DFT results

A (112̄0)-oriented surface of Y₂PtAs₂ [P6₃mc] (8.5 Å slab) was studied in PBEsol, where its surface formation energy equals 1.34 J/m2.

Within PET-OMAD-S (machine-learned potential), a (0 0 1)-oriented surface of Ca₂AgN [Cmcm] (14.6 Å slab) is found to have a surface formation energy of 0.58 J/m2.

The (010) surface of Mg2SiO4 [Fddd] (9.3 Å film) was studied in r²SCAN+D3(BJ), where its surface formation energy equals 1.16 J/m2.

A (1 0 0)-oriented surface of In₂SnMoO₈ [Cmmm] (10.0 Å slab) was studied in r2SCAN, where its surface formation energy equals 2.02 J/m2.

A (1 1 0)-oriented surface of YAlC [Cmcm] (6.5 Å slab) was studied in HISS (remark: doubtful: it includes the strain energy of another functional's geometry), where its surface formation energy equals 2.04 J/m2.

The (110) surface of AuAg [Pmma] (12.2 Å film) was studied in EAM (force field), where its surface formation energy equals 1.15 J/m2.

The (001) surface of BaAuGa2 [Cmcm] (14.4 Å film) was studied in r2SCAN, where its surface formation energy equals 0.73 J/m2.

A (0 0 1)-oriented surface of Pt₆Pd₅Ga [Immm] (11.7 Å slab) was studied in PBEsol, where its surface formation energy equals 2.05 J/m2.